First-principles data

At the DFT (PBEsol) level, zinc-blende Si₀.₅Ge₀.₅ [F4̄3m, cubic] (+2.4% biaxial strain parallel to (110)) shows an E(ε) − E(0) of 13.43 meV/atom and a half-trace of the in-plane stress tensor (compression negative) of 4.175 GPa.
According to DFT (PBEsol), Mg3Hg3Se4Te2 [P3m1] has a heat of formation of -0.6 eV per atom.
At the r2SCAN+SOC level, As₂ScSi₂Zr [P4mm, tetragonal] shows a volume per atom of 18 Å³ per atom.
At the DFT (r2SCAN) level, RuV₃ [Immm, orthorhombic] (remark: without LO-TO splitting) shows a highest-frequency Γ mode without LO–TO splitting of 318 cm^-1.